Simulation summary

| formula | space group | functional | energy of mixing from RbNaCdTe2 and RbNaCdSe2 in the P2/m structure [meV/atom] |
|---|---|---|---|
| RbNaCdTeSe | Ama2, #40 | vdW-DF-cx | 4.544 |